DFT results

* potassium molybdenum manganese oxide (KMo2Mn2O10) (C2/m): PBE+U volume 16 Å³/atom